{"formula": "VGe3O8", "sg": "Immm", "xc": "r2SCAN meta-GGA", "remark": "doubtful", "directionally averaged hole effective mass (harmonic mean) [m_e]": 2.784}